With DFT (r2SCAN), we obtain for scandium tantalate (ScTaO₄) [P4̄m2, no. 115] a reciprocal of the direction-averaged inverse hole effective mass of 1.206 m_e.
With DFT (PBE), we obtain for GeSi₁₄Sn [P4̄2m, no. 111] a reciprocal of the direction-averaged inverse hole effective mass of 0.210 m_e.
With DFT (LDA), we obtain for Al5GaN6 [P31m] a reciprocal of the direction-averaged inverse hole effective mass of 0.658 m_e.
Calculations on O₅SnW [Pm, no. 6] (-0.8% biaxial strain parallel to (001)) with DFT (PBEsol) (remark: doubtful) yield a reciprocal of the direction-averaged inverse hole effective mass of 2.083 m_e.
With DFT (LDA), we obtain for BiCa₂O₆Ta [I4/m, no. 87] a reciprocal of the direction-averaged inverse hole effective mass of 0.486 m_e.
With RPBE, we obtain for 21R-silicon carbide (-1% biaxial strain parallel to (0001)) a reciprocal of the direction-averaged inverse hole effective mass of 0.752 m_e. Experimentally, unstrained SiC (alpha, wurtzite, P63mc) has a hole mass of 1 m_e (300 K).
With revTPSS, we obtain for Al3As2Sb [I-4m2] a reciprocal of the direction-averaged inverse hole effective mass of 0.234 m_e.
With DFT (PBEsol), we obtain for Al8P3As5 [Pm] a reciprocal of the direction-averaged inverse hole effective mass of 0.285 m_e, a Hill shear modulus of 41.67 GPa, a Young's modulus (Voigt–Reuss–Hill average) of 106.0 GPa, a Poisson's ratio (Hill) of 0.272 and a theoretical Vickers hardness (Hv, empirical model) of 6.292 GPa.